Simulation summary

Task: estimate the DFT (r2SCAN) result for RhIr2 (space group Immm) (no spin).
Answer: cell volume per atom 14.0 Å³ per atom

Task: estimate the r2SCAN+rVV10 result for Al8 Ga23 Ni1 Sb32 Zr1 (space group No. 8).
Answer: net spin moment 0.00 μB/atom

Task: estimate the DFT (r2SCAN) result for Pd3 Tc4 Zn1 (space group No. 187).
Answer: cell volume per atom 14.3 Å³ per atom

Q: What does r2SCAN+U give for Cr1 Mo7 O48 Ta16 (space group No. 2) (remark: the magnetic order is undecided)?
A: The net spin moment is 0.08 μB/atom.

Task: estimate the r2SCAN+U+rVV10 result for Co16 Mo1 O37 Te7 (space group No. 1).
Answer: magnetization 0.38 T and lowest energy among non-FM spin configurations, referenced to FM -12 meV per magnetic atom

Task: estimate the DFT (r2SCAN) result for Cs2 Hf12 N15 (space group No. 12).
Answer: cell volume per atom 14.2 Å³ per atom

Q: What does hybrid DFT (HSE06) give for Ag1 Al3 As2 S2 (space group No. 115)?
A: The computed E_g is 2.28 eV.

Task: estimate the hybrid DFT (HSE06) result for Al2 Ge1 Mg1 O6 (space group No. 146).
Answer: computed minimum direct energy gap 6.44 eV

Task: estimate the r2SCAN+rVV10 result for Ca1 Mg1 O6 Pb1 W1 (space group No. 4).
Answer: formation enthalpy -2.60 eV atom⁻¹

Task: estimate the hybrid DFT (HSE06) result for Hg1 Li2 S2 Si1 Te2 (space group No. 5).
Answer: computed E_g 1.98 eV

Task: estimate the r2SCAN+U result for Fe3Sb2O10 (space group P42/mnm).
Answer: computed E_g 0.00 eV

Task: estimate the r2SCAN+rVV10 result for the (111) surface of CaSnTe2 (space group P4/nmm).
Answer: surface energy 0.41 J/m²

Task: estimate the DFT (r2SCAN) result for TbIr2Si2 (space group P4/nmm).
Answer: K_0 195 GPa

Experimentally, Gd2O3 (phase not stated) has a formation enthalpy of -1816 kJ/mol (from heat of combustion of Gd metal, per Gd atom).
Q: What does r2SCAN+rVV10 give for A-type gadolinium(III) oxide?
A: The formation enthalpy is -3.77 eV atom⁻¹.

Q: What does r2SCAN+rVV10 give for the (210) surface of KMoO3 (space group Pm-3m)?
A: The work function is 3.29 eV.

Task: estimate the DFT (r2SCAN) result for Ag1 Al6 B60 La11 (space group No. 25).
Answer: net spin moment 0.00 μB/atom

Q: What does DFT (r2SCAN) give for Ca1 O2 Sc1 (space group No. 166)?
A: The computed E_g is 0.00 eV.

Q: What does DFT (r2SCAN) give for L10 MnGa (space group No. 123)?
A: The cell volume per atom is 14.1 Å³ per atom.

Q: What does r2SCAN+U+rVV10 give for Mg3 Ni1 O4 (space group No. 221)?
A: The cell volume per atom is 9.2 Å³ per atom.

Q: What does DFT (PBEsol) give for MgPt4Sn7 (space group I-42m)?
A: The theoretical density is 10.36 g/cm3, the decomposition energy ΔE_d (compound minus competing phases) is -1 meV/atom and the DOS at E_F is 0.32 per eV per atom.

Q: What does DFT (r2SCAN) give for SmZrO2N (space group Pmn21)?
A: The cell volume per atom is 13.5 Å³ per atom.

Task: estimate the DFT (r2SCAN) result for S1 Te1 Th1 (space group No. 62).
Answer: formation enthalpy -1.96 eV atom⁻¹

Task: estimate the DFT (r2SCAN) result for V5PtZn2 (space group P-4m2).
Answer: formation enthalpy -0.21 eV atom⁻¹

Q: What does B3LYP give for AuRh15(BO3)16 (space group P-1)?
A: The formation enthalpy is -1.80 eV atom⁻¹.